With r2SCAN+U+rVV10, we obtain for CuFeIBr3 (P1) an average Bader volume of Cu of 15.4 Å3, an average Bader volume of Fe of 13.1 Å3, an average Bader volume of I of 43.1 Å3 and an average Bader volume of Br of 35.7 Å3.
With r²SCAN, we obtain for CaYCu (I4mm) an average Bader volume of Ca of 17.8 Å3, an average Bader volume of Y of 29.4 Å3 and an average Bader volume of Cu of 33.4 Å3.
Calculations on Ni3Zn22 (C2/m) with r²SCAN yield an average Bader volume of Ni of 12.8 Å3 and an average Bader volume of Zn of 13.7 Å3.
With r²SCAN, we obtain for NiIr3Sb8 (P2/m) an average Bader volume of Ni of 14.3 Å3, an average Bader volume of Ir of 22.1 Å3 and an average Bader volume of Sb of 23.5 Å3.
With r²SCAN, we obtain for V5Mn4Rh (P4/mmm) an average Bader volume of V of 11.3 Å3, an average Bader volume of Mn of 14.7 Å3 and an average Bader volume of Rh of 18.6 Å3.
With r²SCAN, we obtain for Sr2PbGe2 (Cmmm) an average Bader volume of Sr of 21.0 Å3, an average Bader volume of Pb of 44.6 Å3 and an average Bader volume of Ge of 29.4 Å3.
Calculations on Mg2Pd3Au3 (Pmmm) with r²SCAN yield an average Bader volume of Mg of 5.5 Å3, an average Bader volume of Pd of 18.4 Å3 and an average Bader volume of Au of 20.8 Å3.
Calculations on Zr2ZnAl (I4/mmm) with r²SCAN yield an average Bader volume of Zr of 17.3 Å3, an average Bader volume of Zn of 19.8 Å3 and an average Bader volume of Al of 20.9 Å3.